DFT results

HSE06 gives GdAgTi2O6 (Pmn21) a calculated minimum direct energy gap of 3.06 eV and a calculated SOC-corrected band gap of 2.94 eV.